crystal, space group, case, functional, CBM depth below vacuum [eV]
trigonal HfSSe, "P3m1, #156", "two-dimensional (2D) nanosheet, 5 layers", HSE06@PBE, 4.77
Ca3H2I4, I4/mmm, "(100) surface, 13.4 Å film", PBEsol, 3.65